DFT results

When a Mn-on-Ga substitution paired with a Si-on-Ga substitution in wurtzite gallium nitride (charge +1, spin 2, about Cs symmetry, nucleus: Ga with 4 N at 1.94 to 1.98 Å, 3.19 Å from the atom with the most spin) is calculated with r2SCAN on HSE06 geometries (remark: the isotropic part lacks core polarization; in a test radical the isotropic part was over 25% off the all-electron value), the A_iso(⁶⁹Ga) is 15.5 MHz and the axial hyperfine coupling constant b of ⁶⁹Ga (with A∥ = a + 2b) is 0.68 MHz.